## H-terminated Si(100)-(2×1), one H per dimer atom, with 1.7 HCl per nm² adsorbed, surface area of 1.18 nm² per cell
r2SCAN+rVV10 results
remark: a rebuilt layer, which a real surface needn't reach; this method missed its lab check on level shifts
slab VBM vs. vacuum: -5.59 eV
CBM of the slab vs. vacuum: -4.11 eV

## amorphous Si₃N₄ surface with 4.3 F atoms and 4.3 NH groups per nm², full inhibitor layer of (dimethylamino)trimethylsilane (bound by SiMe3(NMe2) → SiC3H9* + C2H6N*, opening a bond of the surface), lateral cell area 1.16 nm², 0.9 molecules per square nanometre
r2SCAN+rVV10 results
remark: another form might fill its gaps; one patch of a glass that a learned potential made; the slab has a lower form; this layer may not form
HOMO level of the slab relative to vacuum: -5.54 eV
LUMO energy of the slab relative to the vacuum level: -1.79 eV

## α-cristobalite SiO₂(101) bearing 4.9 single silanols per nm², after substitution of 1.2 OH per nm² by Cl, surface area of 1.63 nm² per cell
r2SCAN+rVV10 results
slab VBM vs. vacuum: -8.23 eV
CBM of the slab vs. vacuum: -1.61 eV

## H-terminated Si₀.₅Ge₀.₅(100)-(2×1) with one H per dimer atom, etch step (*Ge)2(*SiH)GeH + OH(g) → (*Ge)2(*SiH)Ge• + H2O(g) (OH• taking H), simulation cell of 1.22 nm²
r2SCAN+rVV10 results
remark: its k-points omit Γ, so the gap may be too wide; one random arrangement of the alloy
slab valence band maximum (VBM) including surface states, relative to vacuum, before reaction: -5.06 eV
lowest unoccupied orbital energy of the initial slab on the absolute vacuum scale: -3.38 eV

## a-HfO₂ with 6.7 F/nm², full inhibitor layer of (dimethylamino)trimethylsilane (bound by SiMe3(NMe2) + F* → C2H6N* + SiC3H9F), lateral cell area 1.19 nm², 2.5 molecules per square nanometre
r2SCAN+rVV10 results
remark: another form might fill its gaps; one patch of a glass that a learned potential made; the slab has a lower form; this layer may not form
HOMO level of the slab relative to vacuum: -6.00 eV
LUMO energy of the slab relative to the vacuum level: -1.66 eV

## initially bare α-Al2O3(0001), after replacing 7.3 O per nm² by 2 Cl each, 1.37 nm² cell
r2SCAN+rVV10 results
remark: a rebuilt layer, which a real surface needn't reach
slab VBM vs. vacuum: -8.33 eV
CBM of the slab vs. vacuum: -4.97 eV

## AlN(10-10), with one F on each top Al and one H on each top N, etch step *NH + HF(g) → F (on 1 Al) + *NH-H (HF splitting its H-F bond), 0.93 nm² cell
r2SCAN+rVV10 results
slab valence band maximum (VBM) including surface states, relative to vacuum, before reaction: -8.55 eV
lowest unoccupied orbital energy of the initial slab on the absolute vacuum scale: -3.28 eV
difference in outward supercell dipole between the transition state and the starting surface (TS minus surface): -0.04 e Å

## amorphous TiO₂ with 4.1×10¹⁴ OH/cm², inhibitor layer of acetylacetone (enol) (bound by Hacac + OH* → C5H7O2* + H2O), lateral cell area 1.46 nm², 0.7 molecules per square nanometre
r2SCAN+rVV10 results
remark: one patch of a glass that a learned potential made; sensitive to the site
HOMO level of the slab relative to vacuum: -6.51 eV
LUMO energy of the slab relative to the vacuum level: -3.92 eV

## initially bare wurtzite ZnO(101̄0) with 4.5 O/nm² each replaced by 2 Br, surface area of 1.34 nm² per cell
r2SCAN+rVV10 results
remark: a rebuilt layer, which a real surface needn't reach
slab VBM vs. vacuum: -6.29 eV
CBM of the slab vs. vacuum: -5.18 eV

## F-terminated bixbyite Y₂O₃(111) (3.1 F nm⁻²), surface area of 1.94 nm² per cell
r2SCAN+rVV10 results
slab VBM vs. vacuum: -6.06 eV
CBM of the slab vs. vacuum: -1.80 eV

## monolayer MoS2, after replacing 8.6 S per nm² by O, 1.40 nm² cell
HSE06//r2SCAN+rVV10 results
slab VBM vs. vacuum: -6.59 eV
CBM of the slab vs. vacuum: -5.71 eV

## amorphous Si2N2O with 1.7 NH2, 3.4 OH and 3.4 NH per nm², etch step (*NH)2(*O)SiF + HCl(g) → (*NH)(*O)SiClF + *NH2 (HCl breaking the Si-N back bond), at the Si that starts bonded to F at 1.59, O at 1.64, N at 1.69 and N at 1.71 Å, whose 1.71 Å bond breaks, 1.18 nm² cell
r2SCAN+rVV10 results
remark: one patch of a glass that a learned potential made; one site of one small amorphous model; the surface is metastable, as it has a lower form
slab valence band maximum (VBM) including surface states, relative to vacuum, before reaction: -5.53 eV
lowest unoccupied orbital energy of the initial slab on the absolute vacuum scale: -1.09 eV